Calculated properties

transition-state theory on optB88-vdW//r2SCAN+rVV10 gives the reaction N-H* + Ti(NMe2)4 → N-Ti(NMe2)3* + HNMe2 (Ti(NMe2)4 = tetrakis(dimethylamido)titanium) at a full inhibitor layer of acetic acid (bound by AcOH + NH2* → C2H3O2* + NH3; 4.3 per nm²) on amorphous Si3N4 with 4.3 NH2 and 4.3 NH per nm² (1.16 nm² cell, gas at 10 Pa) (remark: not checked against measurements; its edge-sharing tetrahedra may be unusually reactive; one patch of a glass that a learned potential made; the slab has a lower form; with estimated vibrations) a log10 of the net rate per site in s⁻¹ at 150 °C, ignoring competing reactions of -10.4, a log10 of the net rate per site in s⁻¹ at 250 °C, ignoring competing reactions of -9.3 and a log10 of the net rate per site in s⁻¹ at 350 °C, ignoring competing reactions of -8.5.
transition-state theory on rev-vdW-DF2//r2SCAN+rVV10 predicts that the reaction aniline → NHPh* + H* (by N-H scission) on adsorbate-free amorphous HfO2 (supercell area 1.19 nm², p_gas = 10 Pa) (remark: this method missed its lab check on sticking probabilities; one patch of a glass that a learned potential made; the product can fall back, so it assumes a further step that takes 1 s) has a log10 of the net rate per site in s⁻¹ at 150 °C, ignoring competing reactions of -0.5, a log10 of the net rate per site in s⁻¹ at 250 °C, ignoring competing reactions of -0.3, a log10 of the net rate per site in s⁻¹ at 350 °C, ignoring competing reactions of -0.4 and a log10 of the net rate per site in s⁻¹ at 450 °C, ignoring competing reactions of -1.8.
transition-state theory on optB88-vdW//r2SCAN+rVV10 predicts that the reaction [C2H3O2]* + Hf(NO3)4 → NO3* + [C2H3O2]Hf(NO3)3* at a full inhibitor layer of acetic acid (bound by AcOH → C2H3O2* + ½ H2; 7.6 per nm²) on clean (0001) facet of Ru (supercell area 1.57 nm², p_gas = 10 Pa) (remark: not checked against measurements; a product has no bond to the surface, and might desorb; an inhibitor lifts off the surface, over an unknown barrier; an unconfirmed saddle; the adsorbed precursor is ionized, so this holds only at about one per cell; the product can fall back, so it assumes a further step that takes 1 s; with estimated vibrations) has a log10 of the net rate per site in s⁻¹ at 150 °C, ignoring competing reactions of 1.3, a log10 of the net rate per site in s⁻¹ at 250 °C, ignoring competing reactions of -1.8 and a log10 of the net rate per site in s⁻¹ at 350 °C, ignoring competing reactions of -3.9.
transition-state theory on ωB97M-V//r2SCAN+rVV10 predicts that the reaction Mo(PhEt)(PhEt·H)* + H2 → Mo(PhEt·H)(H2)* + PhEt (with the co-reactant's H-H bond parted) on amorphous SiO2 with 4.1 OH per nm², carrying the product of O-H* + Mo(PhEt)2 → O-Mo(PhEt)(PhEt·H)* (supercell area 1.45 nm², p_gas = 10 Pa) (remark: not checked against measurements; a lower path may exist; a structure isn't fully relaxed; one patch of a glass that a learned potential made; the adsorbed product is no minimum; the precursor's own reaction is doubtful; the slab has a lower form; with estimated vibrations) has a log10 of the net rate per site in s⁻¹ at 150 °C, ignoring competing reactions of -18.4, a log10 of the net rate per site in s⁻¹ at 250 °C, ignoring competing reactions of -13.4, a log10 of the net rate per site in s⁻¹ at 350 °C, ignoring competing reactions of -10.0 and a log10 of the net rate per site in s⁻¹ at 450 °C, ignoring competing reactions of -7.6.
transition-state theory on rev-vdW-DF2//r2SCAN+rVV10 gives the reaction [CH3S]* + Mo(CO)6 → [CH3S]Mo(CO)5* + CO at a full inhibitor layer of methanethiol (bound by MeSH + OH* → CH3S* + H2O; 4.5 per nm²) on a-Al2O3 (7.2 OH/nm²) (supercell area 1.11 nm², p_gas = 10 Pa) (remark: not checked against measurements; one patch of a glass that a learned potential made; the slab has a lower form; with estimated vibrations) a log10 of the net rate per site in s⁻¹ at 150 °C, ignoring competing reactions of -9.4, a log10 of the net rate per site in s⁻¹ at 250 °C, ignoring competing reactions of -7.5 and a log10 of the net rate per site in s⁻¹ at 350 °C, ignoring competing reactions of -6.2.
transition-state theory on r2SCAN+rVV10 gives the reaction C4H12NSi* + H2O → C4H13NOSi + H* at a full inhibitor layer of bis(dimethylamino)dimethylsilane (bound by SiMe2(NMe2)2 → SiC4H12N* + C2H6N*; 1.1 per nm²) on clean TiN(100) (supercell area 1.78 nm², p_gas = 10 Pa) (remark: this method missed its lab check on layers' densities and losses; from a constrained structure, not a true saddle; its electronic state is in doubt; with estimated vibrations) a log10 of the net rate per site in s⁻¹ at 150 °C, ignoring competing reactions of -18.8, a log10 of the net rate per site in s⁻¹ at 250 °C, ignoring competing reactions of -14.6, a log10 of the net rate per site in s⁻¹ at 350 °C, ignoring competing reactions of -11.7 and a log10 of the net rate per site in s⁻¹ at 450 °C, ignoring competing reactions of -9.6.
transition-state theory on optB88-vdW//r2SCAN+rVV10 predicts that the reaction Hf(NMe2)4 → Hf(NMe2)3* + NMe2* (Hf(NMe2)4 = tetrakis(dimethylamido)hafnium) at a full inhibitor layer of ethanol (bound by EtOH → C2H5O* + ½ H2; 5.9 per nm²), less one molecule per cell, on bare Mo(110) (1.54 nm² cell, gas at 10 Pa) (remark: not checked against measurements; a product has no bond to the surface, and might desorb; the inhibitors move aside, over an unknown barrier; the product can fall back, so it assumes a further step that takes 1 s; the reference layer relaxed to a lower form; with estimated vibrations) has a log10 of the net rate per site in s⁻¹ at 150 °C, ignoring competing reactions of -32.0, a log10 of the net rate per site in s⁻¹ at 250 °C, ignoring competing reactions of -29.5 and a log10 of the net rate per site in s⁻¹ at 350 °C, ignoring competing reactions of -27.9.
transition-state theory on HSE06-D3(BJ)//r2SCAN+rVV10 predicts that the reaction O-H* + Hf(NEtMe)4 → O-Hf(NEtMe)3* + HNEtMe (Hf(NEtMe)4 = tetrakis(ethylmethylamido)hafnium) on wz-CoO(0001) with 5.7 bridging OH nm⁻², as a model of the native oxide on cobalt (supercell area 1.40 nm², p_gas = 10 Pa) (remark: r2SCAN+rVV10 missed its lab check on sticking probabilities; includes a rearrangement of the surface) has a log10 of the net rate per site in s⁻¹ at 150 °C, ignoring competing reactions of 4.1, a log10 of the net rate per site in s⁻¹ at 250 °C, ignoring competing reactions of 4.1, a log10 of the net rate per site in s⁻¹ at 350 °C, ignoring competing reactions of 4.0 and a log10 of the net rate per site in s⁻¹ at 450 °C, ignoring competing reactions of 4.0.
transition-state theory on optB88-vdW//r2SCAN+rVV10 predicts that the reaction HfCl4 → HfCl3* + Cl* on monoclinic ZrO2(-111), hydroxylated (4.5 bridging OH per nm²) (supercell area 1.33 nm², p_gas = 10 Pa) (remark: r2SCAN+rVV10 missed its lab check on sticking probabilities; an unconfirmed saddle; includes a rearrangement of the surface; the product can fall back, so it assumes a further step that takes 1 s; the product is barely a minimum; the saddle may be that of another motion; with estimated vibrations) has a log10 of the net rate per site in s⁻¹ at 150 °C, ignoring competing reactions of -15.4, a log10 of the net rate per site in s⁻¹ at 250 °C, ignoring competing reactions of -12.5, a log10 of the net rate per site in s⁻¹ at 350 °C, ignoring competing reactions of -10.4 and a log10 of the net rate per site in s⁻¹ at 450 °C, ignoring competing reactions of -9.0.
transition-state theory on optB88-vdW//r2SCAN+rVV10 gives the reaction SiH2I2 → SiH2I* + I* at a full inhibitor layer of aniline (bound by aniline → C6H6N* + ½ H2; 2.0 per nm²) on clean (110) facet of W (supercell area 1.48 nm², p_gas = 10 Pa) (remark: not checked against measurements; an upper limit; with estimated vibrations) a log10 of the net rate per site in s⁻¹ at 250 °C, ignoring competing reactions of 4.1, a log10 of the net rate per site in s⁻¹ at 400 °C, ignoring competing reactions of 4.1 and a log10 of the net rate per site in s⁻¹ at 550 °C, ignoring competing reactions of 3.9.
transition-state theory on rev-vdW-DF2//r2SCAN+rVV10 predicts that the reaction WF6 → WF5* + F* on bare Co(0001) (0.84 nm² cell, gas at 10 Pa) (remark: this method missed its lab check on sticking probabilities; a higher saddle may lie on the way; the product can fall back, so it assumes a further step that takes 1 s) has a log10 of the net rate per site in s⁻¹ at 150 °C, ignoring competing reactions of -7.7, a log10 of the net rate per site in s⁻¹ at 250 °C, ignoring competing reactions of -8.7, a log10 of the net rate per site in s⁻¹ at 350 °C, ignoring competing reactions of -9.4 and a log10 of the net rate per site in s⁻¹ at 450 °C, ignoring competing reactions of -9.8.
transition-state theory on rev-vdW-DF2//r2SCAN+rVV10 predicts that the reaction MoCp2H2 → C10H11Mo* + H* (by C-H scission; MoCp2H2 = bis(cyclopentadienyl)dihydridomolybdenum) on clean (111) facet of Cu (supercell area 0.88 nm², p_gas = 10 Pa) (remark: this method missed its lab check on sticking probabilities; assumes that the H is carried off; with estimated vibrations) has a log10 of the net rate per site in s⁻¹ at 150 °C, ignoring competing reactions of 3.7, a log10 of the net rate per site in s⁻¹ at 250 °C, ignoring competing reactions of 3.1, a log10 of the net rate per site in s⁻¹ at 350 °C, ignoring competing reactions of 2.5 and a log10 of the net rate per site in s⁻¹ at 450 °C, ignoring competing reactions of 2.1.
transition-state theory on r2SCAN+rVV10 predicts that the reaction Ru(tmm)(CO)3 → Ru(tmm)(CO)2* + CO (Ru(tmm)(CO)3 = tricarbonyl(trimethylenemethane)ruthenium) at a full inhibitor layer of butanethiol (bound by BuSH + OH* → C4H9S* + H2O; 5.2 per nm²), less one molecule per cell, on a-InGaZnO4 (6.9 OH/nm²) (supercell area 1.16 nm², p_gas = 10 Pa) (remark: not checked against measurements; a higher saddle may lie on the way; no saddle was found; one patch of a glass that a learned potential made; the products lie above the transition state; the slab has a lower form; with estimated vibrations) has a log10 of the net rate per site in s⁻¹ at 150 °C, ignoring competing reactions of -30.1, a log10 of the net rate per site in s⁻¹ at 250 °C, ignoring competing reactions of -24.4 and a log10 of the net rate per site in s⁻¹ at 350 °C, ignoring competing reactions of -20.5.
transition-state theory on rev-vdW-DF2//r2SCAN+rVV10 predicts that the reaction AcOH* → AcOH at a full inhibitor layer of acetic acid (bound by AcOH + OH* → C2H3O2* + H2O; 3.9 per nm²) on amorphous Ta2O5 with 4.7 OH per nm² (1.27 nm² cell) (remark: r2SCAN+rVV10 missed its lab check on layers' densities and losses; an unconfirmed saddle; one patch of a glass that a learned potential made; the loss may only thin the layer; the saddle may be that of another motion; the slab has a lower form; with estimated vibrations) has a log10 of the net rate per site in s⁻¹ at 150 °C, ignoring competing reactions of 2.3, a log10 of the net rate per site in s⁻¹ at 250 °C, ignoring competing reactions of 4.4, a log10 of the net rate per site in s⁻¹ at 350 °C, ignoring competing reactions of 5.9 and a log10 of the net rate per site in s⁻¹ at 450 °C, ignoring competing reactions of 7.0.
transition-state theory on ωB97M-V//r2SCAN+rVV10 gives the reaction AsH3 → AsH2* + H* on chlorine-passivated Si0.5Ge0.5(100)-(2×1) surface with a single Cl on every dimer atom (supercell area 1.22 nm², p_gas = 10 Pa) (remark: r2SCAN+rVV10 missed its lab check on sticking probabilities; one random arrangement of the alloy; the product can fall back, so it assumes a further step that takes 1 s; with estimated vibrations) a log10 of the net rate per site in s⁻¹ at 150 °C, ignoring competing reactions of -18.9, a log10 of the net rate per site in s⁻¹ at 250 °C, ignoring competing reactions of -15.1, a log10 of the net rate per site in s⁻¹ at 350 °C, ignoring competing reactions of -14.0 and a log10 of the net rate per site in s⁻¹ at 450 °C, ignoring competing reactions of -13.9.